First-principles data

Within DFT (PBE), YPdPb [F-43m, No. 216] is found to have a calculated VBM–CBM gap of 0.00 eV.
orthorhombic Ca<sub>3</sub>AsN was studied in an optimally tuned hybrid with spin-orbit coupling, where its calculated VBM–CBM gap equals 2.01 eV.
Within r2SCAN+U, low-cristobalite AlPO<sub>4</sub> is found to have a magnetization M of 0.00 μ_B/atom.
Within r2SCAN meta-GGA, CoOsTaO6 [P42nm] is found to have a decomposition energy (negative if stable) of 32 meV atom⁻¹.
Lu2InH [I-4m2] was studied in r2SCAN meta-GGA, where its formation energy equals -0.59 eV/atom.
Within r2SCAN meta-GGA, AgPbVO<sub>4</sub> [P-1, No. 2] is found to have an atomic volume of 19.2 A^3/atom.
Within HSEsol, MgZn2BeTe4 [I-42m] is found to have a calculated VBM–CBM gap of 2.68 eV.
Within r2SCAN meta-GGA, Li<sub>4</sub>BaS<sub>3</sub> [I-42m, No. 121] is found to have a D<sub>calc</sub> of 2.54 g cm⁻³, a decomposition energy (negative if stable) of 371 meV atom⁻¹ and a cohesion energy of 3.52 eV/atom.